Simulation summary

crystal, space group, method, formation energy from the elements [eV atom⁻¹]
Sc4Sb2PS, P4/mmm, GGA-PBEsol, -1.28
rubidium lead trichloride, I4/mcm, r²SCAN, -1.74